AgPb<sub>2</sub>Br<sub>5</sub> in C2/c, No. 15, at p = 1 GPa
functional: HSE06
computed band gap: 3.0 eV

hexagonal InGaO<sub>3</sub>, -2.25% strain along the [11-20] axis, no transverse cell relaxation
functional: r²SCAN+D4
lowest optical phonon at the zone centre (negative if imaginary): 86.30 cm⁻¹
mean electronic relative permittivity: 4.008
long-wavelength refractive index (mean over directions): 2.002

PbSnSeS in Pmm2, No. 25, under biaxial strain of +2% in the (100) plane
functional: r²SCANh
remark: doubtful
computed band gap: 0.3 eV

RbK3Na4S4 in I4mm
functional: HSE06
computed band gap: 3.5 eV

LaFe<sub>2</sub>Ge<sub>2</sub> in I4/mmm, No. 139, +1.6% strain along the [100] axis, no transverse cell relaxation
functional: r2SCAN
density of states within about 0.2 eV of the Fermi level: 0.667 states/eV per atom
energy relative to the unstrained cell: 2.952 meV/atom
uniaxial stress, positive in tension: 3.464 GPa

La6SbAs3Se2 in C2
functional: r2SCAN
formation energy: -2.0 eV/atom

Sc2InYN4 in P2/m
functional: PBEsol
mean distance from the Y site to its 6 nearest neighbours: 2.362 Å

TiAgNiAl in F-43m, No. 216, lattice parameters set to TiRhNiAl values
functional: PBEsol
magnetic moment: 0.0 μB/atom